Computed values

According to r²SCAN, Ti6IrBi (Pm-3) (+1.5% biaxial strain in the (001) plane) has a mass per unit volume of 8.295 g cm⁻³, an average distance from each atom to its closest neighbor of 2.529 Å, a shortest Ti–neighbor distance in the first coordination shell of 2.377 Å, a maximum first-shell bond length around titanium of 2.454 Å and an out-of-plane strain ε⊥ for the (001) orientation of -1.147 %.
According to HISS, Si3C (No. 186) has a mean atomic volume of 15 Å³/atom.
At the HSE06 level, Bi3PS2 (No. 71) shows a mean atomic volume of 25 Å³/atom.
At the PET-OMat-S (machine-learned potential) level, Pb3GeSi6 (No. 160) shows a polycrystalline shear modulus in the Voigt-Reuss-Hill approximation of 26.23 GPa, a Hill-averaged Young's modulus of 66.99 GPa, a C11 of 86.43 GPa, a C12 of 33.06 GPa, a C13 of 28.05 GPa and a C33 of 99.66 GPa.
According to r²SCAN+rVV10, HfNi5Al4 (No. 123) has a formation energy of -0.6 eV per atom.
At the r²SCAN level, Cd2HgSe3 (Cc) (+0.75% biaxial strain in the (001) plane) shows a strain energy of 0.856 meV atom⁻¹ and an average in-plane stress (tensile positive) of 0.623 GPa.
At the r²SCAN level, SnPb2O4 (No. 1) (remark: doubtful: it includes the strain energy of another functional's geometry) shows a formation energy of -1.3 eV per atom.
At the r²SCAN level, Ba2MgAl7 (No. 115) (same cell size and shape as Ba2ZnAl7) shows an average distance from each atom to its closest neighbor of 2.841 Å and an average distance from the Mg site to its 4 nearest neighbors of 2.756 Å.
According to PET-OMAD-S (machine-learned potential), BeCd2STe2 (No. 119) has a mean atomic volume of 27 Å³/atom.
According to HSE06+D3(BJ), SmYO2Br2 (No. 74) ((001)-plane biaxial strain: -1%) has a net spin moment of 0.8 μB/atom.
At the optPBE-vdW level, Li2PdAl (No. 216) (same cell size and shape as Li2AgAl) shows a DOS near EF (about ±0.2 eV) of 0.408 states/eV per atom, an average band velocity magnitude at EF of 7.950 10⁵ m/s, a direction-averaged Drude plasma frequency of 6.865 eV and a direction-averaged ρλ of 9.049 10⁻¹⁶ Ω m².
At the PET-OMAD-S (machine-learned potential) level, Al3AsSb2 (No. 156) shows a mean atomic volume of 27 Å³/atom.
According to HISS, Mg2HgZnS4 (No. 156) has a calculated minimum direct energy gap of 2.612 eV.
At the PET-OMAD-S (machine-learned potential) level, Mg3ZnSi2O8 (No. 166) shows a polycrystalline shear modulus in the Voigt-Reuss-Hill approximation of 95.77 GPa, a Hill-averaged Young's modulus of 244.7 GPa, a C11 of 315.7 GPa, a C12 of 131.5 GPa, a C13 of 106.8 GPa and a C33 of 325.8 GPa.
According to HSE06, GaAl3N3P (No. 38) (under 10 GPa pressure) has a calculated band gap of 0.3 eV.
At the DD-r²SCANH level, ordered MgTe0.75S0.25 (No. 8) shows a calculated band gap of 3.5 eV.
According to HSE06, GeNb3C3Sn (No. 25) ((001)-plane biaxial strain: +1.5%) has a calculated band gap of 0.0 eV.
According to HSE06, ZrCuIn (No. 186) has a bulk modulus B0 of 107 GPa.
At the LDA level, CdIn2SnO6 (R3) (+3% uniaxial strain along [1-100], other dimensions held) shows a calculated band gap of 0.7 eV.
According to r²SCAN, MgYZn4 (No. 191) has a DOS near EF (about ±0.2 eV) of 0.471 states/eV per atom, a direction-averaged Drude plasma frequency of 5.861 eV, an ab-plane unscreened plasma frequency of 5.938 eV, a ħω_p,c of 5.703 eV, a direction-averaged ρλ of 10.51 10⁻¹⁶ Ω m² and a bulk resistivity × MFP, basal plane of 10.35 10⁻¹⁶ Ω m².
According to RPA@r²SCAN, LiAgTe (No. 216) (remark: doubtful: it includes the strain energy of another functional's geometry) has a formation energy of -0.6 eV per atom.
According to mBJ, calcite LuBO3 has a calculated band gap of 7.3 eV.
According to r²SCAN0, BaPb2F6 (No. 71) (under 7.5 GPa pressure) has a calculated minimum direct energy gap of 7.226 eV.
At the PBEsol level, In4NP2Bi (No. 25) (remark: doubtful: differences from other cells or methods may come from unequal k-meshes, smearings or other settings) shows a lowest q = 0 optical phonon frequency ν_opt (minus sign if imaginary) of 24.06 1/cm.